Calculated properties

* a-InGaZnO₄ (cooling rate 270 K/ps), O atom (bonded to 3 In and 1 Ga; 3.53 Å from the defect) at interstitial H (charge +1; as a hydroxyl; nearest metals Ga at 2.6 Å, Zn at 2.7 Å, In at 2.7 Å, In at 3.0 Å and In at 3.0 Å): LAK on r2SCAN geometries (remark: such values missed their lab check; a learned potential made the glass; includes a lasting rearrangement of the glass) C_Q(¹⁷O) -2.71 MHz